Calculated properties

polar Pca2₁ phase of ZrO2 with 6.25 cat.% Ca and 6.25 cat.% Mo, stress-free, one quasi-random Zr28Ca2Mo2O64 cell; r2SCAN+rVV10; density: 5.869 g/cm³; effective polar phonon frequency: 286 cm-1
cubic rhodium metal (No. 225), argon atoms randomly occupying rhodium lattice sites, 5.8 per 100 lattice sites; DFT (PBEsol); density: 11.9 g/cm³; volume change from the perfect crystal with as many sites (uncertain by 0.5 points or more): 3.0 %